Calculated properties

According to PBEsol ΔSCF on r²SCAN geometries, substitutional Sr on the Zr site paired with a H interstitial in monoclinic ZrO2 (P2_1/c) (charge -1, atom: Sr with 7 O at 2.29 to 2.46 Å, part of the defect) (remark: such values missed their lab check, which had only other elements) has a ΔEB(Sr 3d) relative to Sr_Zr (q = -2) of 0.31 eV.